DFT results

At the transition-state theory on optB88-vdW//r²SCAN+rVV10 level, the reaction [C7H18NO2Si]* + Ru(tmm)(CO)3 → [C7H18NO2Si]Ru(tmm)(CO)2* + CO (Ru(tmm)(CO)3 = tricarbonyl(trimethylenemethane)ruthenium) at a full inhibitor layer of (3-aminopropyl)triethoxysilane (bound by APTES + H* → SiC7H18NO2* + C2H6O; 0.7 per nm²) on methylated amorphous SiO2 (a model of SiOCH), with 2.8 Si-CH3 and 1.4 OH per nm² (1.45 nm² cell, gas at 10 Pa) (remark: not checked against measurements; one patch of a glass that a learned potential made; the slab may have a lower form; with estimated vibrations) shows an Arrhenius activation energy of the gaseous product's desorption step, 250 °C of 0.22 eV and a log10(k_des/s⁻¹) of the gaseous product at 250 °C of 11.8.
According to transition-state theory on ωB97M-V//r²SCAN+rVV10, the reaction O-H* + HfCl4 → O-HfCl3* + HCl at a full inhibitor layer of pivalic acid (bound by tBuCOOH + OH* → C5H9O2* + H2O; 3.3 per nm²) on amorphous HfO2 surface with an OH density of 6.7 nm⁻² (1.19 nm² cell, gas at 10 Pa) (remark: not checked against measurements; one patch of a glass that a learned potential made; the inhibitors move aside, over an unknown barrier; with estimated vibrations) has an Arrhenius activation energy of the gaseous product's desorption step, 250 °C of 0.70 eV and a log10(k_des/s⁻¹) of the gaseous product at 250 °C of 7.5.